First-principles data

formula	symmetry	system	theory	remark	result
sulfur atom replacing selenium in a free-standing 1T-HfSe2 monolayer	-	-	rev-vdW-DF2	-	equilibrium charge state at midgap 0.00 e
zinc indium gallium oxide (ZnInGaO4)	R3m	La dopant on a Zn site, ordered cell, q = +1, no phonon-electron scattering, n_def = 1e20 cm⁻³, isotropic average	HSE06 (partly with r2SCAN force constants) + T-matrix and Boltzmann transport	the same calculation in r2SCAN missed its lab check on dopants that give free carriers; the real, disordered material conducts heat much less well	κ_L (300 K, defect mass perturbation only) 21.7 W/(m·K)
gas-phase dissociative ionization e⁻ + TeMe(NCO) → TeMe + NCO⁺ + 2 e⁻	-	-	r2SCAN-D4//ωB97X-D3(BJ)	not checked against measurements	E_th (thermochemical, 0 K) 14.19 eV
gaseous In(OEt)	-	name: ethoxoindium	binary-encounter-Bethe (BEB) theory on Hartree-Fock orbitals with an ωB97M-V threshold	not checked against measurements	maximum total electron ionization cross section σ_max 11.2 Å²; energy of the electron-impact ionisation cross-section maximum 78 eV
step Ir(CH2CHCH2)* + H* ⟶ CH3CHCH2* + Ir* on the Ir(211) slab	-	-	r2SCAN+rVV10//rev-vdW-DF2	this method puts whole depositions too far uphill	ΔE_r (each adsorbed species calculated separately) 0.72 eV
AlH(CH3) on the mixed aluminum/scandium-terminated Al3Sc (111) surface	-	-	rev-vdW-DF2	this method missed its lab check; some starts fell apart, so it may be short-lived	formation energy relative to Al(s) and CH4(g) -0.32 eV
HfI3 bound to the Si-terminated (210) face of HfSi (unit cell with b < c < a)	-	-	rev-vdW-DF2	-	ΔZPE of adsorption 0.02 eV; total net Bader charge summed over the adsorbate atoms -0.16 e; Δφ on adsorption at 1.07 nm² per adsorbate -0.13 eV; highest harmonic vibrational frequency of the adsorbate 167 cm⁻¹
surface decomposition of CH3C(CH2)NCCH2* to CH3C(CH)NCCH2* + H* on the Si termination of CoSi2(111)	-	-	harmonic transition-state theory on rev-vdW-DF2	this method missed its lab check on barriers	log10 of the forward rate constant in s⁻¹ at 200 °C 9.4; log10 of the forward rate constant in s⁻¹ at 300 °C 9.9; log10 of the forward rate constant in s⁻¹ at 400 °C 10.3; common logarithm of the rate constant of the back reaction in s⁻¹ per site, at 300 °C and unit coverages 8.0; log10 of the probability of reaction per surface impingement from the gas at 300 °C 0.0
solid Al(C9H19N2)2Cl (C9H19N2 has SMILES CCC(=NC(C)C)[N-]C(C)C)	-	molecular crystal, sp. gr. C2/c, Z(primitive) = 2	PBE0-D4//rev-vdW-DF2	the same calculation in rev-vdW-DF2 missed its lab check on differences between like compounds	energy of sublimation in the static-lattice approximation 111.7 kJ/mol; ΔH_sub(298 K) estimated as ΔE_static − 2RT 106.8 kJ/mol; van der Waals (D4) contribution to the static-lattice sublimation energy 126.8 kJ/mol
CH3CH(CH3)CH3 on the mixed aluminum/rhodium-terminated RhAl (110) surface	-	-	detailed balance with unit sticking on r2SCAN+rVV10//rev-vdW-DF2	the same calculation in rev-vdW-DF2 missed its lab check on binding energies	log10 of the desorption rate constant in s⁻¹ at 200 °C 9.7; log10 of the desorption rate constant in s⁻¹ at 300 °C 10.7; log10 of the desorption rate constant in s⁻¹ at 400 °C 11.3
bare TiN(100) against amorphous SiO2 terminated by 4.1 OH per nm²	-	initial uptake of MoCl5 after the inhibitor pyrrole (100 Pa; a full layer wherever it stays), precursor gas at 10 Pa	transition-state theory on r2SCAN+rVV10 (no better than guessing on published processes)	this method missed its lab check on sticking probabilities; first steps on ideal surfaces, not a film's selectivity; one patch of a glass that a learned potential made; the slab has a lower form; this approach missed its lab check on selectivity; uptake on SiO2 is rough	log10 of the uptake rate ratio, TiN(100) versus SiO2, 250 °C 1.0
a-SiOₓ with x = 1.75 and one extra Cu atom	-	Fermi energy at midgap	DD-PBE0 on r2SCAN geometries	not checked against measurements; the glass is a bond-switching model	charge state with the lowest formation energy 1 e
Ti(cyclo[CCHCHCHCH])(N(CH3)2)3 adsorbed on N/Ti-terminated TiN(100)	-	-	rev-vdW-DF2	-	shortest interfacial Ti–N bond, adsorbate Ti to surface N 2.36 angstrom; nearest-neighbour distance from adsorbate Ti to surface Ti 2.88 angstrom; shortest interfacial N–Ti bond, adsorbate N to surface Ti 2.23 angstrom; shortest interfacial C–Ti bond, adsorbate C to surface Ti 2.31 angstrom; largest Ti-N bond length inside the adsorbate 2.13 angstrom; largest C-N bond length inside the adsorbate 1.47 angstrom
B3 AlSb	-	O dopant on a Sb site	DD-RSH-CAM	spin-orbit coupling matters here, and is left out; this method missed its lab check	ε(−1/+1) − E_v 0.70 eV; E_c − ε(−1/+1) 1.09 eV
gas-phase dissociation Al(C5Me5)Me → AlMe + C5Me5	-	-	B2GP-PLYP-D3(BJ)//ωB97X-D3(BJ)	not checked against measurements	BDE at 0 K 1.92 eV
hydroxylated α-cristobalite SiO2(101) (single silanols, 4.9 OH/nm²)	-	band of the O-Si stretch of SiH3 bonded to O (mixed with the Si-O stretch of O bonded to Hf and Si; symmetric Hf-O stretch of O bonded to Hf and Si; one mode per cell) at the reacting site after the step Hf-O-H* + SiH3(NiPr2) → Hf-O-SiH3* + HNiPr2 (earlier: HfCl4 binds at O-H and loses Cl as HCl, then H2O replaces the grafted group's Cl with OH, releasing HCl (three times)), cell covering 1.6 square nanometres	rev-vdW-DF2	such values missed their lab check in r2SCAN+rVV10; the product may have lower forms	wave number (harmonic) 1039 cm⁻¹
hydroxylated monoclinic HfO2(001), with 7.6 bridging OH per nm²	-	surface O atom (bonded to H and 2 Hf, and to Hf of the adsorbate; level with the adsorbate-free surface's top heavy atom) beside the adsorbed product of the step O-H* + Hf(NEtMe)4 → O-Hf(NEtMe)3* + HNEtMe, coverage 0.95 per nm²	r2SCAN ΔSCF on r2SCAN+rVV10 geometries	its lab check passed, but had no case like this; the product may have lower forms	oxygen 1s ionisation energy referred to the adsorbate-free surface's vacuum level after calibration against a single measured line 537.26 eV; ΔE_B(O 1s) relative to the substrate line 1.96 eV; initial-state term of ΔE_B(O 1s) relative to the substrate line 1.04 eV; final-state contribution to the O 1s core-level shift relative to the substrate peak 0.92 eV
H_i defect in amorphous In-Zn oxide, cation ratio In:Zn = 2:1	-	168-atom model no. 3, E_F = E_CBM, chemical potential from ½H2	HISS	a learned potential made the glass; not checked against measurements	formation energy E^f[X^q] of the lowest-energy site, q = +1 -1.70 eV; ΔE_f(q = -1) at the lowest-energy site, with q = -1 limited to the hydride 0.58 eV; ΔE_f of OH adjacent to two trapped electrons at its lowest-energy site (q = -1) -0.57 eV
Ni(CO)4(ads) → Ni(CO)3(ads) + CO(ads) on NiSi2(111) with Si termination	-	-	RPBE//rev-vdW-DF2	-	transition-state energy relative to the gas-phase reactant 1.18 eV
gas-phase dissociative ionization e⁻ + Si(iBu)F2 → SiF2 + iBu⁺ (rearranged) + 2 e⁻	-	-	CCSD(T)//ωB97X-D3(BJ)	not checked against measurements	E_th (thermochemical, 0 K) 8.21 eV
amorphous ZrO2	-	one He atom	r2SCAN on r2SCAN+rVV10 geometries	not checked against measurements; a learned potential made the glass	median permeation barrier over 5 cells (highest point on the lowest-barrier path through the glass, relative to the free gas) 2.02 eV; activation energy for diffusion, from the most stable site to the top of the easiest path through the glass (median of 5 cells) 1.76 eV
Rh(111) (clean surface)	-	O atom (bonded to C and Si) of intact adsorbed Si(OEt)4, at a coverage of 1.01/nm²	PBEsol ΔSCF on r2SCAN+rVV10 geometries	its lab check passed, but had no case like this; the hole is probably overscreened in this small cell; a charge-transfer final state, so the main line may lie higher	O 1s core-level binding energy relative to E_F (calibrated against one experimental peak) 533.37 eV
Sr-Au-Ga compound SrAu2Ga2	P4/nmm	r2SCAN-optimized geometry	r²SCAN	-	ballistic conductance per unit area across the (001) plane 0.304 ×10¹⁵ S/m²; ballistic conductance per unit area across the (100) plane 0.650 ×10¹⁵ S/m²; ballistic conductance per unit area across the (110) plane 0.611 ×10¹⁵ S/m²; ballistic conductance per unit area across the (101) plane 0.622 ×10¹⁵ S/m²; ballistic conductance per unit area across the (111) plane 0.597 ×10¹⁵ S/m²
amorphous Al2O3 with a surface OH density of 7.2 nm⁻²	-	surface O atom (bonded to 3 Al; accepting an H bond from O; 2.9 Å below the adsorbate-free surface's top heavy atom) beside intact adsorbed SiH2I2, at a coverage of 0.90/nm²	r2SCAN on r2SCAN+rVV10 geometries	one small patch, and a learned potential made the glass; the surface is metastable, as it has a lower form; partly dissociated, with a bond stretched by over 18%; a bond of the surface opens	Bader charge on O in the ground state -1.63 e; Q_Bader of O (final state, incl. core-hole charge) -0.94 e
gaseous ZrBr4	-	name: zirconium tetrabromide	CCSD(T)//ωB97X-D3(BJ)	not checked against measurements	adiabatic ionization potential 10.45 eV; vertical electron affinity EA_v 1.28 eV; adiabatic electron affinity 1.78 eV; negative-ion vertical detachment energy 2.14 eV
gas-phase dissociative ionization e⁻ + AuCl(CNMe) → Au(CNMe)⁺ + Cl + 2 e⁻	-	CNMe: methyl isocyanide	r2SCAN-D4//ωB97X-D3(BJ)	not checked against measurements	E_th (thermochemical, 0 K) 11.40 eV
PtCl(CO)2 + SiCl4 abstraction channel of the gas-phase PtCl2(CO)2 + SiCl3 reaction	-	-	PBE0-D3(BJ)//ωB97X-D3(BJ)	the same calculation in ωB97M-V missed its lab check on transition metals' reaction enthalpies; strong spin-orbit coupling is left out	enthalpy of reaction at 298 K -126.1 kJ/mol
gaseous HfCp(NMe2)3	-	-	PBE0-D3(BJ)	-	molecular dipole 0.19 D; HOMO eigenvalue -5.57 eV; calculated E_LUMO − E_HOMO 5.29 eV; zero-point correction 862.3 kJ/mol; S°(298 K) 610 J/(mol K); wavenumber of the strongest IR-active mode in the harmonic approximation 2964 cm⁻¹
single Zr atom on freestanding 1T-HfS2 monolayer with two S vacancies at nearest sites on opposite faces	-	-	HSE06+rVV10 on r2SCAN+rVV10 geometries	the same calculation in r2SCAN+rVV10 missed its lab check; includes a lasting relaxation of the sheet; a site away from the opening is lower	depth of the deepest binding site below the free-atom energy (positive if bound) 5.97 eV; relative energy of the deepest site (zero: adatom on pristine sheet) -0.97 eV
gaseous TiCpF2⁻	-	triplet, anion of: (cyclopentadienyl)difluorotitanium	ωB97X-D3(BJ)	a ground state's spin is unsure	minimum Ti–C distance between central atom and ligand 2.357 angstrom; maximum Ti–C distance (central atom to ligand) 2.432 angstrom; titanium–fluorine distance (centre to ligand) 1.919 angstrom; min ∠(Cp–Ti–F) 125 °; ∠(Cp–Ti–F)_max 130 °; angle between two Ti–F bonds 105 °
shorted thin-film capacitor of wurtzite-structured Al0.67Sc0.33N(0001) with Co-terminated CoAl(001) as top and bottom electrodes	-	8 cation planes thick, ordered alloy with zigzag chains of the rarer cation, CsCl-type CoAl strained to fit the film, abrupt single-domain model, planes counted from the interface that the polarization points away from	r2SCAN+rVV10	not checked against measurements	average Bader charge of the cations in cation plane 7 2.23 e; average Bader charge of the cations in cation plane 8 2.12 e
gas-phase reaction HfI4 + NH3 → HfI3(NH2) + HI	-	-	ωB97M-V//PBE0-D3(BJ)	not checked against measurements; the barrier from the reactants' complex may be much higher	apparent enthalpy barrier of the single step at 298 K, relative to infinitely separated reactants 69.9 kJ/mol; activation Gibbs energy ΔG‡ at 298 K and 1 bar for a single step, with separated reactants as the zero of energy 108 kJ/mol; activation Gibbs energy ΔG‡ at 500 K and 1 bar for a single step, with separated reactants as the zero of energy 134 kJ/mol; activation Gibbs energy ΔG‡ at 700 K and 1 bar for a single step, with separated reactants as the zero of energy 160 kJ/mol